[PBEsol] rhombohedral scandium aluminum indium oxide ScAlIn2O6 (#146): relative permittivity εr (electronic contribution, averaged over directions) = 4.554, static refractive index n(0) averaged over directions = 2.134, optical birefringence (extraordinary minus ordinary) = -0.072
[PBE] orthorhombic indium lead iodide InPbI3 (#63): relative permittivity εr (electronic contribution, averaged over directions) = 6.720, static refractive index n(0) averaged over directions = 2.592
[PBEsol] rocksalt sodium bromide: relative permittivity εr (electronic contribution, averaged over directions) = 2.937, static refractive index n(0) averaged over directions = 1.714, optical birefringence (extraordinary minus ordinary) = 0.000; vs experiment: electronic permittivity = 2.62 (NaCl structure, square of refractive index), refractive index = 1.64 (single crystal, at 589.3 nm)
[PBEsol] Mg3ZnF8 (Immm): relative permittivity εr (electronic contribution, averaged over directions) = 2.165, static refractive index n(0) averaged over directions = 1.471
[PBEsol] rhombohedral NaLiTaNbO6 (#146): relative permittivity εr (electronic contribution, averaged over directions) = 4.118, static refractive index n(0) averaged over directions = 2.029, optical birefringence (extraordinary minus ordinary) = -0.391
[PBEsol] rutile HfO2 (P42/mnm): relative permittivity εr (electronic contribution, averaged over directions) = 4.724, static refractive index n(0) averaged over directions = 2.173, optical birefringence (extraordinary minus ordinary) = 0.134; vs experiment: HfO2 (phase not stated): electronic permittivity = 4 (refractive index squared), refractive index = 1.95 (infrared)
[PBE] rhombohedral BST50 (#160): relative permittivity εr (electronic contribution, averaged over directions) = 5.753, static refractive index n(0) averaged over directions = 2.398, optical birefringence (extraordinary minus ordinary) = -0.101; vs experiment: Ba0.5Sr0.5TiO3 (alloy, Pm-3m): electronic permittivity = 5.43 (298 K, square of refractive index, film deposited at 25% OMR, refractive index squared), refractive index = 2.45 (film, at 470 nm, 298 K)
[PBE] orthorhombic HZO (#50): relative permittivity εr (electronic contribution, averaged over directions) = 5.258, static refractive index n(0) averaged over directions = 2.293